We ran PBEsol+DMFT on P substituting for O (site 2 of 2) in Li2MnTeO6 (space group R3, rhombohedral) (8.33% P substitution) and found that its largest lasting magnetic moment of any d shell in the paramagnetic regime is 3.219 μB and its max. d-shell μ_inst is 3.433 μB.
When a neutral I-site vacancy (next to 1 Mn) in Cs3MnI5 (space group I4/mcm, tetragonal) (calculated in a cell of 36 atoms) is calculated with PBEsol+DMFT, the largest lasting magnetic moment of any d shell in the paramagnetic regime is 4.858 μB and the max. d-shell μ_inst is 4.872 μB.
When the (110) face of Fe8Ga (space group I4/mmm, tetragonal) (film thickness 11.9 Å) is calculated with PBEsol+DMFT, the largest lasting magnetic moment of any d shell in the paramagnetic regime is 2.437 μB and the max. d-shell μ_inst is 2.700 μB.
We ran PBEsol+DMFT on CrGaSe3 (space group Cc) and found that its largest lasting magnetic moment of any d shell in the paramagnetic regime is 3.245 μB and its max. d-shell μ_inst is 3.443 μB.
We ran PBEsol+DMFT on CuSn3O4 (space group I4mm, tetragonal) and found that its largest lasting magnetic moment of any d shell in the paramagnetic regime is 0.844 μB and its max. d-shell μ_inst is 0.941 μB.
We ran PBEsol+DMFT on the (100) face of LaRhNiGa2 (space group P4/nmm, tetragonal) (film thickness 6.4 Å) and found that its largest lasting magnetic moment of any d shell in the paramagnetic regime is 0.060 μB, its max. d-shell μ_inst is 1.185 μB and its quasiparticle mass enhancement factor m*/mb is 1.109.
We ran PBEsol+DMFT on Ba3Fe3Si2TaO14 (space group P321, trigonal) (remark: not the ground state) and found that its largest lasting magnetic moment of any d shell in the paramagnetic regime is 4.688 μB and its max. d-shell μ_inst is 4.716 μB.
We ran PBEsol+DMFT on ZrVSe4 (space group P2/m, monoclinic) and found that its largest lasting magnetic moment of any d shell in the paramagnetic regime is 1.105 μB and its max. d-shell μ_inst is 2.032 μB.
When the (100) face of Pd5Au2Te (space group I4/mmm, tetragonal) (film thickness 4.1 Å) is calculated with PBEsol+DMFT, the largest lasting magnetic moment of any d shell in the paramagnetic regime is 0.033 μB, the max. d-shell μ_inst is 0.667 μB and the quasiparticle mass enhancement factor m*/mb is 1.063.
We ran PBEsol+DMFT on La2Ni4AuSb3 (space group P-4m2, tetragonal) and found that its largest lasting magnetic moment of any d shell in the paramagnetic regime is 0.064 μB and its max. d-shell μ_inst is 0.967 μB.
We ran PBEsol+DMFT on ZrTiSn (space group P-62m, hexagonal) and found that its largest lasting magnetic moment of any d shell in the paramagnetic regime is 0.179 μB, its max. d-shell μ_inst is 1.674 μB and its quasiparticle mass enhancement factor m*/mb is 1.157.
When Zn substituting for Mn in CsMnF4 (space group P4/n) (1 in 4) is calculated with PBEsol+DMFT, the largest lasting magnetic moment of any d shell in the paramagnetic regime is 3.914 μB and the max. d-shell μ_inst is 3.976 μB.
We ran PBEsol+DMFT on O substituting for N in TiZrCN (space group R3m) (1 in 7) and found that its largest lasting magnetic moment of any d shell in the paramagnetic regime is 0.092 μB and its max. d-shell μ_inst is 1.481 μB.
When ZrRuCo2B (space group P4/mmm) is calculated with PBEsol+DMFT, the largest lasting magnetic moment of any d shell in the paramagnetic regime is 0.308 μB and the max. d-shell μ_inst is 1.454 μB.
When Mn3Fe3Ni (space group R3m, rhombohedral) is calculated with PBEsol+DMFT, the largest lasting magnetic moment of any d shell in the paramagnetic regime is 1.772 μB and the max. d-shell μ_inst is 2.589 μB.
We ran PBEsol+DMFT on Ni substituting for Mo in scheelite-type BaMoO4 (space group I4_1/a, tetragonal) (substituted fraction x = 1/4) and found that its largest lasting magnetic moment of any d shell in the paramagnetic regime is 0.000 μB and its max. d-shell μ_inst is 1.288 μB.